Ba6S2SeTe3 in C2/m, nitrogen on the tellurium site, at (x, y, z) = (0, 0.34, 0), Wyckoff 4g
functional: r²SCAN+rVV10 with HSE06 band edges
FWHM at room temperature of the luminescence from hole capture by a centre of charge -1: 0.47 eV